{"compound": "Ga7P2As3Sb2", "space_group": "No. 1", "system": "neutral antimony-site vacancy (site 1 of 2), 28-atom cell, from the pure elements", "method": "DFT (PBEsol)", "E_f [eV]": 2.47}
{"compound": "Ga2In2S3Se3", "space_group": "No. 146", "system": "neutral sulfur-site vacancy, 40-atom cell, from the pure elements", "method": "DFT-LDA", "remark": "doubtful: it includes the strain energy of another functional's geometry", "E_f [eV]": 2.36}
{"compound": "Ca2PtPd3Si4", "space_group": "P-4m2", "system": "neutral Ca-on-Pd antisite (4-fold site), 40-atom cell, from the pure elements", "method": "WC", "remark": "doubtful: it includes the strain energy of another functional's geometry", "E_f [eV]": 1.60}
{"compound": "SnYSe2O", "space_group": "No. 129", "system": "neutral selenium-site vacancy (4-fold site), 30-atom cell, from the pure elements", "method": "HSE06+D3(BJ)", "remark": "doubtful: it includes the strain energy of another functional's geometry", "E_f [eV]": 1.70}
{"compound": "In5AsSb4", "space_group": "No. 8", "system": "neutral antisite arsenic on the indium sublattice (next to 2 As and 2 Sb), 30-atom cell, from the pure elements", "method": "DFT (PBEsol)", "E_f [eV]": 1.31}
{"compound": "Ti4N2PSb", "space_group": "No. 187", "system": "neutral antisite titanium on the antimony sublattice, 32-atom cell, from the pure elements", "method": "TM", "remark": "doubtful: it includes the strain energy of another functional's geometry", "E_f [eV]": 0.87}
{"compound": "RhIr9Nb2", "space_group": "No. 123", "system": "neutral rhodium-site vacancy, 48-atom cell, from the pure elements", "method": "HSE06 hybrid DFT", "remark": "doubtful: it includes the strain energy of another functional's geometry", "E_f [eV]": 1.77}
{"compound": "Ni9Pt3Fe4", "space_group": "No. 65", "system": "neutral platinum-site vacancy (site 1 of 2), 32-atom cell, from the pure elements", "method": "r²SCAN+rVV10", "remark": "doubtful: it includes the strain energy of another functional's geometry", "E_f [eV]": 2.47}
{"compound": "C15 Fe2Yb", "system": "neutral ytterbium-site vacancy, 24-atom cell, Yb-rich", "method": "MACE-MPA-0 (machine-learned potential)", "E_f [eV]": 1.43}
{"compound": "Al2GaRu3", "space_group": "No. 65", "system": "neutral gallium-site vacancy, 24-atom cell, from the pure elements", "method": "DFT (PBEsol)", "E_f [eV]": 3.86}
{"compound": "Ta8Pt", "space_group": "I4/mmm", "system": "neutral Pt-on-Ta antisite (8-fold site), 27-atom cell, Ta-rich", "method": "MACE-MPA-0 (machine-learned potential)", "E_f [eV]": 0.38}
{"compound": "InMg8", "space_group": "No. 139", "system": "neutral magnesium-site vacancy (next to 1 In and 11 Mg), 27-atom cell, Mg-rich", "method": "DFT (PBEsol)", "E_f [eV]": 0.94}
{"compound": "Sn3Pb3S4Se2", "space_group": "No. 156", "system": "neutral antisite lead on the selenium sublattice (next to 6 Sn), 36-atom cell, from the pure elements", "method": "HSE06 hybrid DFT", "remark": "doubtful: it includes the strain energy of another functional's geometry", "E_f [eV]": 2.52}
{"compound": "Ga5N2As3", "space_group": "No. 5", "system": "neutral gallium-site vacancy (site 1 of 3), 30-atom cell, from the pure elements", "method": "r2SCAN meta-GGA", "E_f [eV]": 3.45}
{"compound": "CoFe3", "space_group": "No. 129", "system": "neutral iron-site vacancy (site 2 of 3), 32-atom cell, Co-rich", "method": "r2SCAN meta-GGA", "E_f [eV]": 2.50}
{"compound": "Ga6Al2P3As5", "space_group": "Pm", "system": "neutral As vacancy (site 1 of 5), 32-atom cell, from the pure elements", "method": "MACE-MPA-0 (machine-learned potential)", "E_f [eV]": 2.65}